{"compound": "the gas-phase dissociation SiFClI → SiFI + Cl", "method": "B2GP-PLYP-D3(BJ)//ωB97X-D3(BJ)", "remark": "not checked against measurements", "0 K bond dissociation energy [eV]": 2.85}
{"compound": "gas-phase dissociation ZnMe2(OMe2) → ZnMe2 + Me2O", "method": "B2GP-PLYP-D3(BJ)//ωB97X-D3(BJ)", "remark": "not checked against measurements", "0 K bond dissociation energy [eV]": 0.25}
{"compound": "the gas-phase dissociation Ge(SH)4 → Ge(SH)3 + SH", "method": "CCSD(T)//ωB97X-D3(BJ)", "remark": "not checked against measurements", "0 K bond dissociation energy [eV]": 3.11}
{"compound": "removal of one chlorine atom from an isolated WOCl molecule to leave WO", "method": "B2GP-PLYP-D3(BJ)//ωB97X-D3(BJ)", "remark": "not checked against measurements; a ground state's spin is unsure", "0 K bond dissociation energy [eV]": 4.47}
{"compound": "removal of one oxygen atom from an isolated TeO2Cl molecule to leave TeOCl", "method": "B2GP-PLYP-D3(BJ)//ωB97X-D3(BJ)", "remark": "not checked against measurements", "0 K bond dissociation energy [eV]": 2.23}
{"compound": "the gas-phase dissociation Te(SiMe3)F → Te(SiMe3) + F", "method": "B2GP-PLYP-D3(BJ)//ωB97X-D3(BJ)", "remark": "not checked against measurements", "0 K bond dissociation energy [eV]": 3.36}
{"compound": "gas-phase dissociation MePO3H2 → CH3P(O)OH + OH", "system": "parent molecule: methylphosphonic acid", "method": "ωB97M-V//ωB97X-D3(BJ)", "remark": "not checked against measurements", "0 K bond dissociation energy [eV]": 5.12}
{"compound": "removal of one iodine atom from an isolated CHClI2 molecule to leave CHClI", "method": "B2GP-PLYP-D3(BJ)//ωB97X-D3(BJ)", "remark": "not checked against measurements", "0 K bond dissociation energy [eV]": 1.89}
{"compound": "the gas-phase dissociation ICN → CN + I", "system": "parent molecule: cyanogen iodide", "method": "PBE0-D3(BJ)//ωB97X-D3(BJ)", "remark": "not checked against measurements", "0 K bond dissociation energy [eV]": 3.49}
{"compound": "gas-phase dissociation Fe(CO)4(CNMe) → Fe(CO)3(CNMe) + CO", "system": "CNMe: methyl isocyanide", "method": "PBE0-D3(BJ)//ωB97X-D3(BJ)", "remark": "not checked against measurements; the double hybrid and the other functionals disagree; a ground state's spin is unsure", "0 K bond dissociation energy [eV]": 1.60}
{"compound": "gas-phase dissociation SiBr(NMe2) → Si(NMe2) + Br", "method": "CCSD(T)//ωB97X-D3(BJ)", "remark": "not checked against measurements", "0 K bond dissociation energy [eV]": 3.76}
{"compound": "the gas-phase dissociation PH2I → PHI + H", "method": "B2GP-PLYP-D3(BJ)//ωB97X-D3(BJ)", "remark": "not checked against measurements", "0 K bond dissociation energy [eV]": 3.16}
{"compound": "gas-phase dissociation Ru(allyl)Cl(CO) → Ru(allyl)Cl + CO", "method": "ωB97M-V//ωB97X-D3(BJ)", "remark": "not checked against measurements; far from the other functionals", "0 K bond dissociation energy [eV]": 1.75}
{"compound": "the gas-phase dissociation Mo(PF3) → Mo + PF3", "method": "ωB97M-V//ωB97X-D3(BJ)", "remark": "not checked against measurements; a ground state's spin is unsure", "0 K bond dissociation energy [eV]": 0.04}
{"compound": "gas-phase dissociation Cr(acac) → Cr + acac", "system": "acac: acetylacetonato", "method": "B2GP-PLYP-D3(BJ)//ωB97X-D3(BJ)", "remark": "not checked against measurements", "0 K bond dissociation energy [eV]": 3.62}
{"compound": "gas-phase dissociation SiMe3(dmp) → SiMe3 + dmp", "system": "dmp: 3-dimethylaminopropyl", "method": "PBE0-D3(BJ)//ωB97X-D3(BJ)", "remark": "not checked against measurements", "0 K bond dissociation energy [eV]": 3.64}
{"compound": "the gas-phase dissociation GaMe2(iPr) → GaMe(iPr) + CH3", "method": "r²SCAN-D4//ωB97X-D3(BJ)", "remark": "not checked against measurements", "0 K bond dissociation energy [eV]": 2.94}
{"compound": "gas-phase dissociation 1,4-C6H4(NH2)2 → C6H7N2 (SMILES [NH]c1ccc(N)cc1) + H", "system": "parent molecule: 1,4-diaminobenzene", "method": "CCSD(T)//ωB97X-D3(BJ)", "remark": "not checked against measurements", "0 K bond dissociation energy [eV]": 3.68}
{"compound": "gas-phase dissociation Sn(tBu)(NMe2)3 → Sn(NMe2)3 + tBu", "method": "ωB97M-V//ωB97X-D3(BJ)", "remark": "not checked against measurements", "0 K bond dissociation energy [eV]": 2.29}
{"compound": "removal of one fluorine atom from an isolated AlF2I molecule to leave AlFI", "method": "r²SCAN-D4//ωB97X-D3(BJ)", "remark": "not checked against measurements", "0 K bond dissociation energy [eV]": 6.40}
{"compound": "the gas-phase dissociation ZnEt2(OMe2) → ZnEt(OMe2) + C2H5", "method": "r²SCAN-D4//ωB97X-D3(BJ)", "remark": "not checked against measurements", "0 K bond dissociation energy [eV]": 2.64}
{"compound": "removal of one bromine atom from an isolated TaCl2Br2 molecule to leave TaCl2Br", "method": "CCSD(T)//ωB97X-D3(BJ)", "remark": "not checked against measurements; a ground state's spin is unsure", "0 K bond dissociation energy [eV]": 3.74}
{"compound": "removal of one chlorine atom from an isolated GaClBr2 molecule to leave GaBr2", "method": "B2GP-PLYP-D3(BJ)//ωB97X-D3(BJ)", "remark": "not checked against measurements", "0 K bond dissociation energy [eV]": 4.02}
{"compound": "removal of one chlorine atom from an isolated MoCl2(OH) molecule to leave MoCl(OH)", "method": "r²SCAN-D4//ωB97X-D3(BJ)", "remark": "not checked against measurements", "0 K bond dissociation energy [eV]": 4.23}
{"compound": "the gas-phase dissociation Rh(EtCp) → Rh + EtCp", "method": "r²SCAN-D4//ωB97X-D3(BJ)", "remark": "not checked against measurements; a ground state's spin is unsure; an atom's spin-orbit lowering may be too small", "0 K bond dissociation energy [eV]": 3.05}
{"compound": "gas-phase dissociation PH2(OSiMe3) → PH(OSiMe3) + H", "method": "PBE0-D3(BJ)//ωB97X-D3(BJ)", "remark": "not checked against measurements", "0 K bond dissociation energy [eV]": 3.10}
{"compound": "gas-phase dissociation Hf(NMe2)2(OiPr) → Hf(NMe2)(OiPr) + NMe2", "method": "B2GP-PLYP-D3(BJ)//ωB97X-D3(BJ)", "remark": "not checked against measurements", "0 K bond dissociation energy [eV]": 3.75}
{"compound": "the gas-phase dissociation HfMeF → HfF + CH3", "method": "ωB97M-V//ωB97X-D3(BJ)", "remark": "not checked against measurements; the spin-orbit correction may lower a closed shell slightly too much", "0 K bond dissociation energy [eV]": 2.91}
{"compound": "gas-phase dissociation MoOCl(NEt2) → MoOCl + NEt2", "method": "r²SCAN-D4//ωB97X-D3(BJ)", "remark": "not checked against measurements; a ground state's spin is unsure", "0 K bond dissociation energy [eV]": 3.27}
{"compound": "removal of one chlorine atom from an isolated SeO2Cl molecule to leave SeO2", "method": "B2GP-PLYP-D3(BJ)//ωB97X-D3(BJ)", "remark": "not checked against measurements", "0 K bond dissociation energy [eV]": 0.43}
{"compound": "bond scission in a free NiCl2(NH3) molecule to form NiCl2 and NH3", "method": "CCSD(T)//ωB97X-D3(BJ)", "remark": "not checked against measurements", "0 K bond dissociation energy [eV]": 1.23}
{"compound": "removal of one chlorine atom from an isolated SbCl2Br molecule to leave SbClBr", "method": "ωB97M-V//ωB97X-D3(BJ)", "remark": "not checked against measurements", "0 K bond dissociation energy [eV]": 3.30}